Simulation summary

1. the transition state of the gas-phase ligand exchange SnH(CH3)3 + AlH3 → SnH2(CH3)2 + AlH2(CH3), singlet path: ωB97X-D3(BJ) length of the breaking Sn–C bond 2.53 Å, Mayer bond order (MBO) of the Sn–C bond being broken 0.43, length of the breaking Al–H bond 1.66 Å, Mayer bond order (MBO) of the Al–H bond being broken 0.57, r_Sn–H (forming bond) 2.02 Å, Mayer bond order (MBO) of the Sn–H bond being formed 0.32
2. gas-phase ligand exchange between SnCl2 and Ga(CH3)3 to form Sn(CH3)Cl and Ga(CH3)2Cl: ωB97X-D3(BJ) length of the newly formed Sn–C bond in the first product 2.16 Å, MBO of the newly formed Sn–C bond in product 1 1.05, Hirshfeld charge of Sn in the first product 0.42 e, r(Ga–Cl) for the bond formed in the second product 2.17 Å, Mayer's bond order for the new gallium-chlorine bond in the second-listed product 1.04, Hirshfeld atomic charge of Ga in the second reaction product 0.53 e
3. the gas-phase protolysis Sn(CH3)4 + CH3OH → Sn(CH3O)(CH3)3 + CH4: ωB97X-D3(BJ) distance between the Sn and C atoms of the reacting bond in the first reactant 2.14 Å, Mayer bond order of the reacting Sn-C bond in the first reactant 1.02, q(Sn) (Hirshfeld, reactant 1) 0.52 e, H–O bond length (reacting bond, second reactant) 0.96 Å, H–O Mayer bond order in the second reactant (reacting bond) 0.98